| Compound | Case | Theory | Remark | Closest N(ads)–Mo(surf) contact [Å] |
|---|---|---|---|---|
| N adatom on the Mo(110) surface with an initial F areal density of 10.7 nm⁻² | surface cell area 1.12 nm² | rev-vdW-DF2 | the layer rearranges into a higher form than its reference, and a lower one may exist; the layer has a lower arrangement that the search missed | 1.94 |